Q: What does r²SCAN ΔSCF on r²SCAN+rVV10 geometries give for a surface Si atom (bonded to 3 N, and to N of the adsorbate; 0.2 Å below the adsorbate-free surface's top heavy atom; one of 2 alike) beside reacted SiH2(NHtBu)2 (split into C8H19N2Si (on N and Si), H (on Si) and 2 × H (on N)) on bare (0001) face of beta-Si₃N₄ (coverage 0.67 × 10¹⁴ cm⁻²) (remark: its lab check passed, but had no case like this; the surface is metastable, as it has a lower form; other products may be lower)?
A: The core-level Si 2p3/2 binding energy (from the vacuum level of the adsorbate-free surface, calibrated to one measured line) is 107.11 eV, the core-level Si 2p3/2 binding-energy shift (relative to the substrate's own line) is 0.30 eV, the initial-state part of the Si 2p3/2 shift (relative to the substrate's own line) is 0.31 eV and the final-state (screening) part of the Si 2p3/2 shift (relative to the substrate's own line) is -0.01 eV.

Task: estimate the PBEsol ΔSCF on r²SCAN+rVV10 geometries result for a Si atom (bonded to 3 C and Cl) of intact adsorbed SiMe3Cl on amorphous HfO₂ with 6.7 F atoms/nm² (coverage 0.84 × 10¹⁴ cm⁻²) (remark: its lab check passed, but had no case like this; one small patch, and a learned potential made the glass; the surface is metastable, as it has a lower form).
Answer: core-level Si 2p3/2 binding energy (from the vacuum level of the adsorbate-free surface, calibrated to one measured line) 107.12 eV

Task: estimate the PBEsol ΔSCF on r²SCAN+rVV10 geometries result for a surface Si atom (bonded to 4 Ti and 2 Si, and to Sn of the adsorbate; level with the adsorbate-free surface's top heavy atom) beside intact adsorbed Sn(NMe2)4 on pristine (001) facet of C54-type TiSi₂ (coverage 0.64 × 10¹⁴ cm⁻²) (remark: its lab check passed, but had no case like this; the thin slab distorts; the surface is metastable, as it has a lower form; partly dissociated, with a bond stretched by over 18%; at best metastable, as a reacted form is lower).
Answer: core-level Si 2p3/2 binding energy (from the Fermi level, calibrated to one measured line) 99.34 eV and core-level Si 2p3/2 binding-energy shift (relative to the substrate's own line) 0.18 eV

Q: What does PBEsol ΔSCF on r²SCAN+rVV10 geometries give for a surface Si atom (bonded to H and 2 Si, and to C of the adsorbate; 1.4 Å below the adsorbate-free surface's top heavy atom) beside reacted CH2 (inserted into a surface Si-Si bond) on silicon (100) surface (2×1) whose dimers each carry one hydrogen atom and one OH group, with all the groups on the same side of the row (coverage 0.85 × 10¹⁴ cm⁻²) (remark: the surface is metastable, as it has a lower form; other products may be lower)?
A: The core-level Si 2p3/2 binding energy (from the vacuum level of the adsorbate-free surface, calibrated to one measured line) is 104.15 eV and the core-level Si 2p3/2 binding-energy shift (relative to the substrate's own line) is 0.44 eV.